{"compound": "zinc-blende GaAs", "space_group": "F-43m", "system": "Cr on Ga's site, charge -1, spin 2, about Cs symmetry, nucleus: Ga with 4 As at 2.41 to 2.46 Å, 4.07 Å from the atom with the most spin, mean of 2 alike", "method": "DD-PBE0 on HSE06 geometries", "N↑ − N↓ in the atom's Voronoi cell [electrons]": 0.017}
{"compound": "alpha-alumina", "system": "carbon atom occupying an aluminum lattice site adjacent to a germanium atom occupying an aluminum lattice site, charge -1, spin 1/2, about C3 symmetry, nucleus: C with 3 O at 1.41 Å and 1 Ge at 1.91 Å, part of the defect, 1.91 Å from the atom with the most spin", "method": "r2SCAN on HSE06 geometries", "remark": "this charge is never the stable one", "N↑ − N↓ in the atom's Voronoi cell [electrons]": 0.028}
{"compound": "monoclinic hafnium oxide", "space_group": "P2₁/c, #14", "system": "calcium atom occupying a hafnium lattice site adjacent to a nitrogen atom occupying an oxygen lattice site, charge -2, spin 1/2, on the O site with 4 Hf at a mean 2.20 Å, about C1 symmetry, nucleus: O with 4 Hf at 2.11 to 2.30 Å, 2.6 Å from the atom with the most spin", "method": "r2SCAN on HSE06 geometries", "N↑ − N↓ in the atom's Voronoi cell [electrons]": 0.029}
{"compound": "cubic yttrium oxide", "space_group": "Ia3̄, #206", "system": "fluorine atom occupying an oxygen lattice site adjacent to a fluorine atom occupying an oxygen lattice site, charge -1, spin 1/2, about C1 symmetry, nucleus: Y with 6 O at 2.25 to 2.37 Å, 3.65 Å from the atom with the most spin", "method": "r2SCAN on HSE06 geometries", "N↑ − N↓ in the atom's Voronoi cell [electrons]": 0.128}
{"compound": "zinc-blende Si₀.₅Ge₀.₅", "system": "interstitial manganese, an ordered alloy, charge +2, spin 5/2, about Td symmetry, nucleus: Si with 4 Ge at 2.40 to 2.47 Å and 1 Mn at 2.51 Å, 2.51 Å from the atom with the most spin, mean of 4 alike", "method": "DD-PBE0 on HSE06 geometries", "N↑ − N↓ in the atom's Voronoi cell [electrons]": 0.061}
{"compound": "gallium phosphide", "system": "silicon atom occupying a gallium lattice site adjacent to a vacant gallium site, charge +1, spin 3/2, about Cs symmetry, nucleus: P with 3 Ga at 2.34 to 2.37 Å, 3.92 Å from the atom with the most spin, mean of 2 alike", "method": "HSE06", "remark": "the ground state is unsure", "N↑ − N↓ in the atom's Voronoi cell [electrons]": 0.621, "PAW-sphere s spin population of the atom [electrons]": 0.025, "PAW-sphere p spin population of the atom [electrons]": 0.326, "integrated d spin density inside the atomic PAW sphere [electrons]": -0.001}
{"compound": "tetragonal rutile tin dioxide", "system": "nitrogen atom occupying an oxygen lattice site adjacent to a nitrogen atom occupying an oxygen lattice site, charge 0, spin 1, about C2h symmetry, nucleus: Sn with 6 O at 2.04 to 2.07 Å, 4.71 Å from the atom with the most spin, mean of 2 alike", "method": "PBEsol on HSE06 geometries", "N↑ − N↓ in the atom's Voronoi cell [electrons]": -0.001}
{"compound": "wurtzite AlN", "space_group": "P63mc", "system": "Ca on Al's site, charge +1, spin 1, about Cs symmetry, nucleus: Ca with 5 N at 2.16 to 2.85 Å, part of the defect, 2.23 Å from the atom with the most spin", "method": "PBEsol on HSE06 geometries", "N↑ − N↓ in the atom's Voronoi cell [electrons]": 0.090}